Computed values

At the PET-OMat-S (machine-learned potential) level, WFe₂B₄ [Immm, no. 71] shows a lowest zone-centre optic mode frequency (negative when imaginary) of 146.6 cm-1. At the PET-MAD-S 1.6+D3(BJ) (machine-learned potential) level, CdZnAsI [P3m1, no. 156] shows a lowest zone-centre optic mode frequency (negative when imaginary) of 30.56 cm-1. According to PET-MAD-S 1.6 (machine-learned potential), HfSiO4 [Cmmm] has a lowest zone-centre optic mode frequency (negative when imaginary) of 150.6 cm-1. At the PET-MAD-S 1.6 (machine-learned potential) level, Pb3Sn2ZnTe6 [P4mm] shows a lowest zone-centre optic mode frequency (negative when imaginary) of -106.1 cm-1. According to EAM (force field), CoCu [I4₁/amd, no. 141] has a lowest zone-centre optic mode frequency (negative when imaginary) of 191.3 cm-1. At the DFT (PBEsol) level, AlPO₄ [I-4, no. 82] shows a lowest zone-centre optic mode frequency (negative when imaginary) of 116.6 cm-1. At the DFT (PBE) level, ScGaN₂ [R-3m, no. 166] (using the ScInN₂ cell parameters) shows a lowest zone-centre optic mode frequency (negative when imaginary) of -101.2 cm-1 and an average high-frequency dielectric constant of 10.42. At the DFT (LDA) level, B1 ScSb (+1% [001] uniaxial strain) shows a lowest zone-centre optic mode frequency (negative when imaginary) of 215.2 cm-1. According to MEAM (force field), CoFe [P-6m2, no. 187] (-1.5% biaxial strain parallel to (0001)) has a lowest zone-centre optic mode frequency (negative when imaginary) of 145.4 cm-1. According to PET-OMat-S (machine-learned potential), TaNb₄C₅ [R-3m, no. 166] has a lowest zone-centre optic mode frequency (negative when imaginary) of 83.02 cm-1. According to MACE-MPA-0 (machine-learned potential), Ag₂CuNbO₄ [P-6m2, no. 187] has a lowest zone-centre optic mode frequency (negative when imaginary) of -105.1 cm-1. According to DFT (PBE), wurtzite InBi has a lowest zone-centre optic mode frequency (negative when imaginary) of 17.59 cm-1. According to DFT (PBEsol), BaCl₂ [Pnma, no. 62] (-2.25% biaxial strain parallel to (100)) has a lowest zone-centre optic mode frequency (negative when imaginary) of 37.34 cm-1, an average high-frequency dielectric constant of 3.444 and a polarization-averaged long-wavelength refractive index of 1.856. In experiments on unstrained BaCl2 (α, Pnma), the refractive index is 1.73 (at 589 nm). According to SevenNet-0 (machine-learned potential), La₂PdTi₃O₁₀ [I-4m2, no. 119] has a lowest zone-centre optic mode frequency (negative when imaginary) of 47.06 cm-1. At the DFT (PBEsol) level, ScTaO4 [P-4m2] shows a lowest zone-centre optic mode frequency (negative when imaginary) of -125.1 cm-1. At the SevenNet-l3i5+D3(BJ) (machine-learned potential) level, Se [P3121] (at 1.5 GPa) shows a lowest zone-centre optic mode frequency (negative when imaginary) of 90.93 cm-1. At the PET-OMat-S (machine-learned potential) level, CdGa2S4 [Fd-3m] shows a lowest zone-centre optic mode frequency (negative when imaginary) of 67.01 cm-1. According to PET-MAD-S 1.6 (machine-learned potential), a sheet of SnSSe has a lowest zone-centre optic mode frequency (negative when imaginary) of 133.7 cm-1. According to LAK, WO3 [Pm-3m] has a lowest zone-centre optic mode frequency (negative when imaginary) of -288.4 cm-1. According to CHGNet 0.3.0 (machine-learned potential), hexagonal close-packed Pd (+2.25% [1-100]/[0001] shear strain) has a lowest zone-centre optic mode frequency (negative when imaginary) of 66.57 cm-1. According to rigid-ion Morse (force field), ZrTiO₄ [P-4m2, no. 115] (at a pressure of 5 GPa) has a lowest zone-centre optic mode frequency (negative when imaginary) of -169.9 cm-1. According to PET-MAD-S 1.6 (machine-learned potential), PbGe₇ [Pmm2, no. 25] has a lowest zone-centre optic mode frequency (negative when imaginary) of 44.06 cm-1. According to optB88-vdW, Pb3SnO [Pm-3m] has a lowest zone-centre optic mode frequency (negative when imaginary) of 34.26 cm-1. According to MACE-MPA-0 (machine-learned potential), AlB2-type ScB₂ (-0.5% [1-100] uniaxial strain) has a lowest zone-centre optic mode frequency (negative when imaginary) of 373.8 cm-1.